First-principles data

According to r2SCAN+rVV10, a single Al adatom at an A step (with a square microfacet) of Rh(111) (remark: this method missed its lab check on metal adatoms; the slab's magnetism may be an artefact) has an adsorption energy at the step's foot, from the free atom (negative if bound) of -5.962 eV.
At the DFT (PBEsol) level, the band of the symmetric N-H stretch of weakly hydrogen-bonded NH2 bonded to Si (the higher in wavenumber of 2 such; 3 modes per cell) at the reacting site before the step N-H* + HfCl4 → N-HfCl3* + HCl on low-cristobalite SiO₂(101) (NH₂ coverage: 4.9 nm⁻²) (1.6 nm² per periodic cell) (remark: not checked against measurements; one of several forms of this termination) shows an infrared intensity (per cell, field normal to the surface) of 0.6 km/mol.
According to r2SCAN+rVV10, a shorted capacitor of polar (Pca21) HfO2 (001) between N-ended TiN(111) electrodes (8 cation planes thick, rock-salt TiN strained to fit the film, abrupt single-domain model, polarization counted from cubic fluorite, at the interface that the polarization points away from) (remark: not checked against measurements; an electrode reconstructed; the film reconstructed here) has a distance from the film's outermost cations to the electrode's first plane of 3.52 Å, a buckling of the electrode's first plane of 1.76 Å, a Bader charge of the nearer half of the electrode of 2.69 e/nm², a mean Bader charge of the film's outermost O of -1.27 e and a greatest height of the film's O beyond its outermost cations of 1.34 Å.
According to r2SCAN+rVV10, the etch step Cl2(g) → Cl (on 1 As) + Cl (on 1 In) (Cl2 breaking its Cl-Cl bond) on InAs(110) (clean surface) (A_cell = 1.57 nm²) has a zero-point correction to the reaction energy (from the separated reactants to the product) of 0.02 eV.
According to HSE06 on r2SCAN+rVV10 geometries, wurtzite ZnO with Ga on 4.17% of the cation sites and compensating vacancies on 2.08% of the cation sites (stress-free, one quasi-random Zn45Ga2O48 cell, uniform polarization reversal through the layered hexagonal structure) has a calculated band gap (at the transition state) of 2.63 eV.
According to HSE06 hybrid DFT, Mg on Hf's site next to Ti on Hf's site in monoclinic HfO2 (P21/c) (net spin 1 μB at charge -1 and 0 μB at charge -2) (remark: one charge is never the lowest (negative U); such values missed their lab check) has an effective phonon energy (charge -1, along the -1/-2 configuration coordinate) of 28 meV, a relaxation energy (charge -2, from the geometry of charge -1) of 1.42 eV, a Huang Rhys factor (charge -2, from the geometry of charge -1) of 39, an effective phonon energy (charge -2, along the -1/-2 configuration coordinate) of 32 meV and an emission width at 0 K (electron capture at charge -1) of 0.57 eV.
At the rev-vdW-DF2//r2SCAN+rVV10 level, the etch step (*Ge)2(*GeCl)SiCl + Cl(g) → (*Ge)(*GeCl)SiCl2 + *Ge• (Cl• breaking the Si-Ge back bond, from the Si side; Ge in place of three of the site's Si neighbours) on Si(100)-(2×1), with one Cl on each dimer atom (1.18 nm² cell) (remark: r2SCAN+rVV10 missed its lab check on barriers; its electronic state is in doubt; semilocal DFT tends to lower or remove radicals' barriers; the saddle covers only part of the step; the saddle may be that of another motion) shows a reverse barrier (from an intermediate) of 0.40 eV.
According to r2SCAN meta-GGA, the polar Pca2₁ phase of Hf₀.₂₅Zr₀.₇₅O₂ with 6.25 cat.% Mg and compensating vacancies on 3.12% of O sites (zero stress, one Zr₂₃Hf₇Mg₂O₆₂ special quasirandom structure (SQS)) has a mean static permittivity (at fixed strain) of 24.8, a static permittivity along the long axis a (at fixed strain) of 20.8, a static permittivity along b (at fixed strain) of 25.6 and a static permittivity along the polar axis c (at fixed strain) of 28.1.
At the rev-vdW-DF2 level, HI* → H* + I* on CO-precovered Ir(111) (7.8 CO/nm²) (slab cell with a surface area of 1.03 nm²) (remark: not checked against measurements; the layer rearranges into a higher form than its reference, and a lower one may exist; an adsorbed state may be short-lived) shows a reaction energy (each species adsorbed separately) of -1.63 eV.
At the HSE06 on r2SCAN geometries level, an In atom (bonded to 5 O and 1 H; to 6 O without the defect; 2.17 Å from the defect) at an O vacancy holding two H (charge +2; as one H on metal and a hydroxyl; the missing O was bonded to 3 In and 1 Ga; nearest metals Ga at 2.0 Å, In at 2.1 Å, In at 2.2 Å, In at 2.4 Å and In at 3.6 Å) in amorphous indium-gallium oxide (3:1 In:Ga) (remark: such values missed their lab check, which had only other elements; a learned potential made the glass) shows a quadrupole coupling C_Q of ¹¹⁵In of 226 MHz.
According to DFT (PBEsol), P21/c ZrO₂ with 18.8% of the cations replaced by Pr, charge-balanced by O vacancies at 4.69% site concentration (zero stress, one Zr₂₆Pr₆O₆₁ special quasirandom structure (SQS)) (remark: not checked against measurements) has a mean optical permittivity of 5.09.
At the RPBE//rev-vdW-DF2 level, the reaction Co(iPr-amd)2(g) + 2 BH3(g) → Co(s) + 2 BH2N(C(CH3)(NCH(CH3)2))(CH(CH3)2)(g) + H2(g) (iPr-amd: N,N'-diisopropylacetamidinate) (remark: this method missed its lab check, putting depositions too far uphill) shows an electronic reaction energy of -4.44 eV, a reaction free energy with each gas at 1 bar (200 °C) of -4.40 eV, a reaction free energy with each gas at 1 bar (300 °C) of -4.40 eV and a reaction free energy with each gas at 1 bar (400 °C) of -4.40 eV.
At the DD-RSH-CAM level, the Pᵢ defect in ordered ZnSe₀.₂₅S₀.₇₅ (P4̄3m) (atomically ordered alloy) (remark: a lower state may be missing; a charge may not be stable; the guest may have taken a host atom's site; a further charge may be stable; this method missed its lab check) shows a highest stable charge of 5 e.
At the HISS level, a complex of added oxygen and a trivalent carbon center (back-bonded to three Si) near the interface in SiO₂-covered polar-face 4H-SiC (depth 0.9 Å in the 4H-SiC, SiO₂ on C-face (0001̄), interface 2) (remark: one site in one model; a lower structure may be missing; the passivant also bonds to other atoms; the same calculation in HSE06 missed its lab check) shows a transition level above valence band of 4H-SiC (0/-1) of 2.18 eV.
According to HSE06 on r2SCAN geometries, an O atom (bonded to 2 In, 1 Ga and 1 Zn; 3.84 Å from the defect) at an O vacancy holding one H (charge -1; as H on metal; the missing O was bonded to 1 In, 1 Ga and 2 Zn; nearest metals Zn at 1.3 Å, Ga at 1.9 Å, Zn at 1.9 Å, In at 2.6 Å and Ga at 3.2 Å) in amorphous InGaZnO4 (cooled at 3 K/ps) (remark: such values missed their lab check; a learned potential made the glass; it may ionize in a larger cell; metals trap two of the electrons, and in HSE06 such forms are almost never as stable as charge +1) has a quadrupole coupling C_Q of ¹⁷O of -2.25 MHz.
According to DFT-LDA, zinc blende AlN co-doped with 8.33% Li and 16.7% Hf on the cation sites (zero stress, one Al₃₆Hf₈Li₄N₄₈ special quasirandom structure (SQS)) (remark: the same calculation in HSE06 missed its lab check) has a calculated band gap (counting any defect levels) of 0.58 eV.
According to RPBE on r2SCAN geometries, Re on Ru's site in amorphous Ru37Ta37N26 (mean over sites) (remark: not checked against measurements; a learned potential made the glass; only 1 site gave a value; sites were chosen for an easy hop of the host's atom) has a binding energy to a neighbouring Ru vacancy (positive if they attract) of -0.05 eV and an activation energy of the vacancy hop relative to Ru's own (barrier difference less binding) of 0.25 eV.
At the r2SCAN on r2SCAN+rVV10 geometries level, a surface Si atom (bonded to 4 Ni and Si, and to Cl of the adsorbate; level with the adsorbate-free surface's top heavy atom; one of 2 alike) beside intact adsorbed InCl3 on pristine NiSi(010) in the Pnma setting with b as the smallest lattice parameter (θ = 0.89 nm⁻²) (remark: the thin slab distorts; the surface is metastable, as it has a lower form; partly dissociated, with a bond stretched by over 18%; at best metastable, as a reacted form is lower) shows a Bader charge of Si (ground state) of 0.79 e, a Bader charge of Si (with the core hole, counting its charge) of 0.03 e and a range of the initial-state Si 2p3/2 shifts over the like atoms (highest less lowest) of 0.09 eV.
At the r2SCAN meta-GGA level, diffusion of interstitial Al in HfC (Fm3̄m) (remark: not checked against measurements) shows a migration barrier (in all three dimensions) of 2.25 eV and a solution energy at the highest saddle (against bulk Al) of 8.50 eV.
At the LAK on r2SCAN geometries level, an O atom (neighbours Ga at 1.84 Å (which has 4 O), Zn at 1.97 Å (4 O), Zn at 2.02 Å (3 O), Zn at 2.18 Å (4 O); 2.63 Å from the defect) at an O vacancy holding one H (charge 0; as H on metal; the missing O was bonded to 1 Ga and 3 Zn; nearest metals Zn at 1.7 Å, Zn at 2.0 Å, Ga at 2.2 Å, Zn at 2.7 Å and Zn at 3.0 Å) in amorphous gallium-zinc oxide (1:1 Ga:Zn) (remark: a learned potential made the glass; it may ionize in a larger cell; this form is never the stable one in HSE06) shows a net s spin on the atom (in its PAW sphere) of 0.010 electrons and a net p spin on the atom (in its PAW sphere) of 0.045 electrons.
At the rev-vdW-DF2 level, solid Mo(dmamp)2(NtBu)2 (molecular crystal, space group P-1, 2 formula units per primitive cell, hypothetical packing copied from the W analogue) (remark: this method missed its lab check on differences between like compounds; probably too high, as the crystal has no thermal expansion or disorder) shows a sublimation entropy at 298 K and 1 bar of 253 J/(mol K).
At the HSE06-D3(BJ) on r2SCAN+rVV10 geometries level, a bilayer of HfSSe (S-Hf-Se from the bottom) on HfS2 sliding from AbC AcB to AbC BaC stacking (sites lettered from the bottom, anions in capitals, strained to a common lattice) (remark: not checked against measurements) shows a change in the electrostatic potential step (vacuum above minus below) of -32.9 mV and a switchable 2D polarization (half the magnitude of the change in the vertical dipole per area) of 0.146 pC/m.
At the HSE06 on r2SCAN geometries level, an O atom (bonded to 1 In, 1 Ga and 1 Zn; to 2 In and 1 Ga without the defect; 2.21 Å from the defect) at an O vacancy holding one H (charge +1; as H on metal; the missing O was bonded to 2 In, 1 Ga and 1 Zn; nearest metals Ga at 1.6 Å, Zn at 2.1 Å, In at 2.4 Å, In at 2.5 Å and Ga at 3.2 Å) in non-crystalline In–Ga–Zn oxide with [In]:[Ga]:[Zn] = 4:1:1 (remark: such values missed their lab check; a learned potential made the glass) shows a quadrupole coupling C_Q of ¹⁷O of -5.06 MHz.
According to HSE06 hybrid DFT, the N_{O}-Ga_{In} associate in bixbyite In₂O₃ (charge +3, spin 1, on the In site with 6 O at a mean 2.19 Å, about C1 symmetry, nucleus: In with 6 O at 2.09 to 2.48 Å, 3.36 Å from the atom with the most spin) (remark: the ground state is unsure; the isotropic part lacks core polarization) has a principal ¹¹⁵In hyperfine value (smallest in size) of -0.53 MHz, a principal ¹¹⁵In hyperfine value (middle in size) of -1.18 MHz and a principal ¹¹⁵In hyperfine value (largest in size) of 7.44 MHz.
According to optB86b-vdW on r2SCAN geometries, Rh migration by the vacancy mechanism in MoC (P-6m2) (on C's site, paired with a vacancy of C, rich limits set by the pure elements or spontaneous vacancies, ignoring other compounds) (remark: the same calculation in r2SCAN missed its lab check; an upper bound; diffusion in real samples may be far faster) has an activation energy of diffusion with equilibrium vacancies (Mo-rich) of 3.46 eV and an activation energy of diffusion with equilibrium vacancies (C-rich) of 3.91 eV.
According to ωB97M-V/SMD//B3LYP-D4 with 12 explicit outer waters, [Sb(H₃SiO₄)₂(OH)(H₂O)](aq) (seesaw, singlet, ligand bound by 2 O, protonated at O ×6; ligand, in any protonation state: silicate) has a total intrinsic atomic orbital charge on the outer waters of 0.21 e.
At the LAK on r2SCAN geometries level, In₂O₃:Ce (Ia-3, [Ce] = 9.5×10²⁰ cm⁻³, 3.12% of In sites) (ordered neutral dopants, site CN = 6 (O neighbors), undoped-host lattice (r2SCAN), site sym. 2, w/o SOC) (remark: not checked against measurements; another form is close in energy, and other methods may prefer it; dopant states pin the Fermi level, so the carrier count is an estimate) shows a mean energy of the minority-spin Ce f level in the conduction band (above the valence band edge) of 4.51 eV, a bottom of the minority-spin Ce f level in the conduction band (above the valence band edge) of 4.06 eV, a top of the minority-spin Ce f level in the conduction band (above the valence band edge) of 4.73 eV, a filling of the minority-spin Ce f level in the conduction band of 0.0 % and a share on Ce of the minority-spin Ce f level in the conduction band of 88 %.
At the PBEsol ΔSCF on HSE06 geometries level, a Si atom (bonded to 3 O at 1.59 to 1.84 Å and 1 N at 1.67 Å; 2.8 Å from the defect's centre; 2.2 Å into the amorphous Si4O5N2 from the interface) at an O vacancy (charge +1; spin moment 1 μB; 4.7 Å into the amorphous Si4O5N2 from the interface) in a stack of Si₄O₅N₂ film on the Si(001) substrate (remark: atoms' shifts narrowly missed their lab check; one small model of the interface; atoms move off their sites; a bond of the stack has broken; the frozen core made Si's shifts 12% too large in test molecules; includes this model's interface dipole) shows an initial-state part of the Si 2p shift (relative to the mean line inside the Si without the defect) of 2.46 eV and a final-state (screening) part of the Si 2p shift (relative to the mean line inside the Si without the defect) of 1.65 eV.
At the PBEsol on HSE06 geometries level, the Rh_{Si} defect in β-Si₃N₄ (P6₃/m) (charge -2, spin 3/2, about Cs symmetry, nucleus: Si with 4 N at 1.64 to 1.76 Å, 3.08 Å from the atom with the most spin, mean of 2 alike) (remark: the isotropic part lacks core polarization) shows an isotropic ²⁹Si hyperfine coupling a of -5.95 MHz and an axial ²⁹Si hyperfine coupling b (A∥ = a + 2b) of 0.48 MHz.
According to ωB97X-D3(BJ), the vapor-phase ligand metathesis of WHF₅ with SiH₄ giving WH₂F₄ and SiH₃F has an activation entropy at 298 K and 1 bar (from separated reactants, singlet path) of -156.9 J/(mol K) and a zero-point contribution to the activation enthalpy (from separated reactants, singlet path) of 11.3 kJ/mol.
At the HSE06-D3(BJ)//r2SCAN+rVV10 level, the reaction CH4(g) → CH3* + H* (dissociative adsorption; CH3 goes to the In rest atom and H to the In adatom) at an adatom and the nearest rest atom (bare In and bare In) on clean InN(0001)-2×2 with In adatoms (1.30 nm² cell) (remark: r2SCAN+rVV10 missed its lab check on barriers; its electronic state is in doubt; the path was followed in a higher electronic state) shows a reverse barrier of 1.86 eV.
At the RPBE on r2SCAN geometries level, Zr migration by the vacancy mechanism in RuTi (Pm-3m) (starting from Zr on Ru's site and a vacancy of Ru, whose lowest pair has Zr moved to Ti's site) (remark: not checked against measurements; a structure wasn't relaxed in its final electronic state; an upper bound; activation energies built on it missed their lab check) shows a migration barrier (in all three dimensions) of 4.28 eV.